compound & case & theory & workfunction [eV] \\
\hline
Au₈Ag & thin film exposing the (110) face, about 12 Å thick ({100} on the underlying cubic axes) & PBEsol & 5.14 \\